At the r2SCAN+rVV10 level, La-doped wurtzite GaN with La on 8.33% of cation sites ((0001) layer biaxially strained by -2%, one Ga₄₄La₄N₄₈ quasirandom cell, no configurational averaging) (remark: not checked against measurements) shows an electromechanical coupling kt² of 1.1 %.
At the HSE06 level, AlN (wurtzite), Mg content 16.7% and Hf content 16.7% of cation sites (relaxed lattice parameters and positions (zero stress), one Al₃₂Mg₈Hf₈N₄₈ SQS, no configurational averaging) (remark: the same calculation in r2SCAN+rVV10 missed its lab check) shows an electromechanical coupling kt² of 19.1 %.
At the r2SCAN+rVV10 level, wurtzite AlN with Zn on 8.33% of the cation sites and Hf on 8.33% of the cation sites ((0001) film at -1% biaxial strain, one quasi-random Al40Zn4Hf4N48 cell) (remark: this method missed its lab check) shows an electromechanical coupling kt² of 6.7 %.
According to r2SCAN+rVV10, Zn-doped wurtzite BeO with Zn on 33.3% of cation sites (relaxed lattice parameters and positions (zero stress), one Be₃₂Zn₁₆O₄₈ SQS, no configurational averaging) (remark: not checked against measurements) has an electromechanical coupling kt² of 1.6 %.